At the DFT (r2SCAN) level, Ba$_2$PtTiO$_6$ (barium platinum titanium oxide) (space group Fm$\bar{3}$m, no. 225) shows a mean atomic volume of 13 Å3/atom.